First-principles data

compound, symmetry, case, functional, average nearest-neighbor distance around Pt (CN = 3) [Å]
orthorhombic PtNiCo2La2, Pmna, "SL with (m, n) = (2, 2)", PBEsol, 2.473